DFT results

[HSE06] gold aluminum gallium sulfide (Au2AlGaS4) (I-4): mean electron mass = 0.17 electron masses